Computed values

Formula  Symmetry  System  Functional  Remark  Result
AlIn$_5$As$_6$  Pm, #6  tin-on-indium substitution (site 5 of 5), substitution level 1/10  hybrid DFT (HSE06)  doubtful: it includes the strain energy of another functional's geometry  ΔE$_{sub}$ 1.29 eV
Zr3FeAl3Si2  P-62m  (10-10) surface, 17.1 Å film  hybrid DFT (HSE06)  -  work function Φ 3.60 eV
Sn$_4$Au$_5$  I4/m, #87  -  PET-OMat-S (machine-learned potential)  -  atomic volume 25.0 Å^3/atom
GeAs2Te4  R-3m  Ti substituting for Ge, 1 in 4  DFT (PBEsol)  -  M$_{tot}$ per cell 0.000 μ_B; maximum atom-resolved spin moment 0.000 μ_B
chalcopyrite copper aluminum ditelluride  -  gold-on-aluminum substitution, substitution level 1/10  DFT (r2SCAN)  doubtful  ΔE$_{sub}$ 1.67 eV
rhombohedral TlFeO3  R-3, No. 148  -  hybrid DFT (HSE06)  not the ground state  calculated band gap 0.00 eV
Zn$_3$Cd$_3$S$_4$Se$_2$  C2, #5  -  DFT (r2SCAN)  -  electron effective mass 0.15 m0
(101)-oriented ZrMgN$_2$ surface  I4$_1$/amd, #141  film 12.0 angstroms in thickness  DFT (r2SCAN)  -  ionization potential 4.39 eV